Calculated properties

| compound | case | theory | remark | result |
|---|---|---|---|---|
| α-cristobalite SiO2(101) with 4.9 single silanols per nm² | reaction O-Nb(OEt)4* + H2O → O-Nb(OH)(OEt)3* + EtOH (co-reactant's ligand exchange; following O-H* + Nb(OEt)5 → O-Nb(OEt)4* + EtOH; the grafted Nb is bonded to one O and one OH of the surface), 1.63 nm² cell | r2SCAN+rVV10 | this method missed its lab check on barriers; the path ends above the lowest product, and the step's own rise may be far lower | overall barrier for reaction and desorption, taken as the largest uphill energy difference from any earlier to any later state 1.50 eV |
| monoclinic HfO₂(001) hydroxylated to 7.6 bridging OH/nm² | reaction O-TaCl4* + H2O → O-TaCl3(OH)* + HCl (co-reactant's ligand exchange; following O-H* + TaCl5 → O-TaCl4* + HCl; the grafted Ta is bonded to two O of the surface), periodic cell with a 1.06 nm² cross section | RPBE//r2SCAN+rVV10 | r2SCAN+rVV10 missed its lab check on barriers; a higher saddle may lie on the way; other bonds change too; the barrier may be largely the molecule's release from another site; the path ends above the lowest product, and the step's own rise may be far lower | overall barrier for reaction and desorption, taken as the largest uphill energy difference from any earlier to any later state 0.77 eV |
| O diffusing outward at the Ni-terminated δ-phase Ni₂Si(100) surface | in the b < a < c setting, O surface density 1.9 atoms/nm², from the most stable site in the top 2.15 Å to the most stable adsorbed site | r2SCAN+rVV10 on rescaled rev-vdW-DF2 geometries | not checked against measurements; a whole plane shifted sideways, so it may depend on the slab's size | overall activation barrier E_a (not ZPE-corrected) 0.26 eV |
| near-surface diffusion of atomic H into the Ru(101̄1) slab | H coverage 1.5 × 10¹⁴ cm⁻², on-surface → subsurface (to 2.15 Å depth), lowest-energy site for each | rev-vdW-DF2 | this method missed its lab check | overall activation barrier E_a (not ZPE-corrected) 1.58 eV; ZPE correction to the activation energy 0.05 eV; attempt frequency at 300 °C 8e+12 s⁻¹ |
| hydroxylated α-Al₂O₃(0001) slab carrying 15.3 bridging OH groups per square nanometre | reaction O-H* + Sn(tBu)(NMe2)3 → O-Sn(tBu)(NMe2)2* + HNMe2 (first ligand exchange), periodic cell with a 1.37 nm² cross section | RPBE//r2SCAN+rVV10 | r2SCAN+rVV10 missed its lab check on barriers; a lower path may exist; includes a rearrangement after desorption | overall barrier for reaction and desorption, taken as the largest uphill energy difference from any earlier to any later state 2.19 eV |
| bare bixbyite In2O3(111) | etch step *OH + *OH → *O + H2O(g) (H2O forming from OH and a neighbouring OH; once the site has reacted with 2 HF), 1.78 nm² cell | rev-vdW-DF2//r2SCAN+rVV10 | not checked against measurements; a better way to the gas may need less; the initial surface may have a lower form | overall reaction barrier, taken as the greatest climb from any state to a later one on the energy profile including desorption 2.49 eV |
| fluorinated β-Ga2O3(010), with 11.6 F per nm² | ligand transfer F* + SiBr(CH3)3 → Br* + SiF(CH3)3, which hands Br to a top Ga atom (originally bonded to 3 F and 2 O), 1.37 nm² cell | RPBE//r2SCAN+rVV10 | r2SCAN+rVV10 missed its lab check on barriers; a more strongly bound state lies off this path; the ligand ends on another atom; the surface is metastable, as it has a lower form | effective barrier including desorption, defined as the largest rise from any state to a later state 0.65 eV |
| (110) facet of ZnF₂ | ligand transfer F* + AlCl(CH3)2 → CH3* + AlFCl(CH3), which hands CH3 to a top Zn atom (originally bonded to 5 F), lateral cell area of 1.65 nm² | HSE06-D3(BJ)//r2SCAN+rVV10 | r2SCAN+rVV10 missed its lab check on barriers; a higher saddle may lie on the way; a more strongly bound state lies off this path | effective barrier including desorption, defined as the largest rise from any state to a later state 2.31 eV |
| outward diffusion of O at the W(100) surface | 1.2 O atoms/nm², from its most stable site up to 2.15 Å deep to that on the surface | r2SCAN+rVV10 on rescaled rev-vdW-DF2 geometries | the same calculation in rev-vdW-DF2 missed its lab check | overall activation barrier E_a (not ZPE-corrected) 0.69 eV |
| hydroxylated wurtzite ZnO(101̄0) with 3.0 terminal OH, 3.0 bridging OH and 3.0 H₂O per nm² | reaction O-H* + SiH(NMe2)3 → O-SiH(NMe2)2* + HNMe2 (first ligand exchange), 1.34 nm² slab cell | rev-vdW-DF2//r2SCAN+rVV10 | r2SCAN+rVV10 missed its lab check on barriers; a higher saddle may lie on the way; a lower path may exist; the path ends above the lowest product, and the step's own rise may be far lower | energetic span of the reaction path, desorption included (largest rise from any state to a later one) 0.61 eV |
| inward diffusion of F at the N-terminated ε-TaN(10-11) surface | 1.2 F atoms/nm², from its most stable site on the surface to that up to 2.15 Å deep | BEEF-vdW on rescaled rev-vdW-DF2 geometries | not checked against measurements; the saddle leads to a state with a displaced host atom | overall activation barrier E_a (not ZPE-corrected) 4.98 eV |
| (0001) facet of LaF₃ | ligand transfer F* + AlCl(CH3)2 → CH3* + AlFCl(CH3), which hands CH3 to a top La atom (originally bonded to 9 F; already with 1 CH3 in place of as many F), lateral cell area of 1.33 nm² | ωB97M-V//r2SCAN+rVV10 | r2SCAN+rVV10 missed its lab check on barriers; a higher saddle may lie on the way; a lower path may exist; the ligand ends on another atom | effective barrier including desorption, defined as the largest rise from any state to a later state 2.86 eV |
| outward N diffusion step at the RuAl(110) surface terminated by Al and Ru | 5.3 at./nm² of adsorbed N (4 per simulation cell), weakest-bound atom migrating from the deeper (2.15–4.3 Å) to the shallower (≤ 2.15 Å) subsurface region, most stable site in each, others as surface spectators | rev-vdW-DF2 | not checked against measurements | overall activation barrier E_a (not ZPE-corrected) 1.92 eV; ZPE correction to the activation energy -0.04 eV; attempt frequency at 300 °C 9.8e+12 s⁻¹ |
| (100) facet of HfF₄ | ligand transfer F* + AlCl3 → Cl* + AlFCl2, which hands Cl to a top Hf atom (originally bonded to 6 F), lateral cell area of 1.52 nm² | rev-vdW-DF2//r2SCAN+rVV10 | r2SCAN+rVV10 missed its lab check on barriers; a more strongly bound state lies off this path | effective barrier including desorption, defined as the largest rise from any state to a later state 1.54 eV |
| β-Si3N4(0001) with 6.0 NH2 and 6.0 NH per nm² | reaction N-H* + HfI4 → N-HfI3* + HI (first ligand exchange), 1.50 nm² cell | rev-vdW-DF2//r2SCAN+rVV10 | r2SCAN+rVV10 missed its lab check on barriers; a lower path may exist; the path ends above the lowest product, and the step's own rise may be far lower | energetic span of the reaction path, desorption included (largest rise from any state to a later one) 0.97 eV |
| near-surface diffusion of atomic F into the Ti(0001) slab | F coverage 1.9 × 10¹⁴ cm⁻², on-surface → subsurface (to 2.15 Å depth), lowest-energy site for each | rev-vdW-DF2 | not checked against measurements; magnetic, but relaxed without spin | overall activation barrier E_a (not ZPE-corrected) 2.71 eV; ZPE correction to the activation energy -0.01 eV; attempt frequency at 300 °C 5e+12 s⁻¹ |